DFT results

SiGe [P63/mmc] by LDA → heat of formation 0.35 eV/atom
Ga₃N₇Sc₃Y [#160] by PET-OMAD-S (machine-learned potential) → heat of formation -1.18 eV/atom
Co4NiSi10 [I4/m] by PET-OMat-S (machine-learned potential) → heat of formation -0.45 eV/atom
Mo₂N₃W [#187] by PET-OMat-S (machine-learned potential) → heat of formation -0.42 eV/atom